Simulation summary

We ran GGA-PBE on the (100) surface of PdNiGe2 [Pmn21] (3.5 Å film) and found that its density of states N(E) averaged over approximately EF ± 0.2 eV is 0.577 states/eV per atom.

When neutral interstitial In (Inᵢ) in indium phosphide (InP) (32-atom cell) is calculated with r2SCAN+D4, the calculated widest gap in the density of states around EF is 0.374 eV and the calculated occupied-unoccupied gap is 0.000 eV. Experimentally, undoped InP (zinc blende, F-43m) has a band gap of 1.34 eV (300 K).

We ran GGA-PBEsol on the B1 potassium hydride (110) surface (15.9 Å film) and found that its electron affinity (EA) is 0.82 eV.

We ran GGA-PBEsol on YPtCu₄ intermetallic [#216] and found that its density of states N(E) averaged over approximately EF ± 0.4 eV is 0.485 states/eV per atom.

We ran SevenNet-l3i5+D3(BJ) (machine-learned potential) on a 2D sheet of thorium tritelluride (ThTe₃) [#11] (1 layer) and found that its ΔEf is -0.87 eV/atom.

When Sb2Se2Te [R-3m] is calculated with revPBE+D3(BJ) (remark: doubtful: the gap is so narrow that the bands may be crossed or inverted), the calculated VBM–CBM gap is 0.09 eV.

We ran AM05 on a neutral missing Si atom (v_Si) (site 1 of 4) in ordered W₀.₇₅Mo₀.₂₅Si₂ [#10] (24-atom cell, from the pure elements) (remark: doubtful: it includes the strain energy of another functional's geometry) and found that its ΔEf is 3.36 eV.

When the alpha-molybdenum disilicide (001) surface [#139] (3.9 Å film) is calculated with PET-OMat-S (machine-learned potential), the surface energy γ is 2.17 J/m².

When a neutral missing S atom (v_S) (site 1 of 4) in ordered CdS₀.₈Se₀.₂ [#160] (30-atom cell, from the pure elements) is calculated with MACE-MPA-0+D3(BJ) (machine-learned potential), the ΔEf is 2.83 eV.

We ran r²SCAN on LiCa₂Mg₂B₃N₆ [#69] and found that its static dielectric constant κ is 16.6.

When CdZnSe2 [R3m] is calculated with r²SCAN (remark: doubtful: it includes the strain energy of another functional's geometry), the ΔEf is -0.77 eV/atom.

We ran mBJ on P incorporated on the O sublattice (P_O) (4-fold site) in InAlO₃ (indium aluminum oxide) [#194] (1 in 18) and found that its total magnetization of the cell is 1 μB and its maximum spin magnetic moment on a single atom is 0.396 μB.

We ran PW91 on the NaHFCl (112̄0) surface [#160] (8.1 Å film) (remark: doubtful: it includes the strain energy of another functional's geometry) and found that its surface energy γ is 0.13 J/m².

When ordered In₀.₅Al₁.₅O₃ [#146] is calculated with GGA-PBE, the conduction-band effective mass is 0.35 m_e.

We ran LDA on a neutral missing Cd atom (v_Cd) in hexagonal cadmium selenide (36-atom cell) (remark: doubtful) and found that its total magnetization of the cell is 0.434 μB and its maximum spin magnetic moment on a single atom is 0.082 μB.

When LiOH [P4/nmm] is calculated with r2SCAN+D3(BJ), the a-axis length is 3.486 Å and the lattice constant c is 4.116 Å. Measurements on LiOH (P4/nmm) find a = 3.549, c = 4.334 Å (tetragonal, single crystal, single-crystal neutron diffraction).

When the Si₂GeN₄ (010) surface [#11] (4.4 Å film) is calculated with PBE+D3(BJ) (remark: doubtful: it includes the strain energy of another functional's geometry), the surface energy γ is 2.83 J/m².

We ran PBE+D3(BJ) on NiBrI [#160] and found that its a-axis length is 3.784 Å and its lattice constant c is 18.30 Å.

We ran RPBE on K₆MnO₄ (potassium manganese oxide) [#186] and found that its calculated occupied-unoccupied gap is 0.000 eV.

When ordered W₀.₅Mo₀.₅Se₁.₇₅Te₀.₂₅ [#6] is calculated with MACE-MPA-0+D3(BJ) (machine-learned potential), the bulk elastic modulus is 55 GPa.

We ran GGA-PBEsol on a (001)-oriented surface of RuNiGe₂ (ruthenium nickel germanide) [#4] (14.2 Å film) and found that its work function Φ is 4.56 eV.

When W substituting for Ta in M-type LuTaO4 [C2/c] (1 in 4) is calculated with LAK (remark: doubtful: it includes the strain energy of another functional's geometry), the substitution energy is 3.73 eV.

We ran LDA on the L10 NiPt (110) surface (3.8 Å film) and found that its density of states N(E) averaged over approximately EF ± 0.2 eV is 1.826 states/eV per atom, its spin polarization near the Fermi level is -30.74 % and its maximum spin magnetic moment on a single atom is 0.665 μB.

We ran GGA-PBE on the (11-20) surface of alpha-GeTe [R3m] (22.9 Å film) and found that its calculated VBM–CBM gap is 0.38 eV. In the lab, bulk GeTe (R3m) shows an optical gap of 0.8 eV (crystalline, approximate absorption edge, probably Burstein-shifted above the true gap).

When a sheet of PdPtTe4O10 [P-1] (2 layers) is calculated with HSE, the calculated VBM–CBM gap is 1.97 eV.

When Na2In3Pb3 [Pmmm] is calculated with GGA-PBE, the calculated VBM–CBM gap is 0.00 eV.

We ran RPBE on the B2 SiRu (110) surface (8.2 Å film) and found that its work function Φ is 4.76 eV.

When ZnGe₂SiTe₂ [#160] is calculated with PBE+D3(BJ), the a-axis length is 4.056 Å and the lattice constant c is 32.94 Å.

When a (001)-oriented surface of titanium nitride (TiN) (10.4 Å film) is calculated with GGA-PBE, the work function Φ is 2.75 eV. Experiment gives TiN (Fm-3m) a work function of 3.75 eV.

When a neutral missing Se atom (v_Se) (next to 4 Cd) in ordered Mg₀.₃₇₅Cd₀.₆₂₅Se₀.₂₅Te₀.₇₅ [#160] (48-atom cell, from the pure elements) is calculated with LDA, the ΔEf is 2.71 eV.

When a 2D sheet of 2H-WSSe [#186] (3 layers) is calculated with r²SCAN (remark: doubtful), the electron affinity (EA) is 3.44 eV.

We ran r²SCAN on Sb incorporated on the W sublattice (Sb_W) in WTaSe₃Te [#156] (1 in 4) (remark: doubtful: it includes the strain energy of another functional's geometry) and found that its substitution energy is 3.48 eV.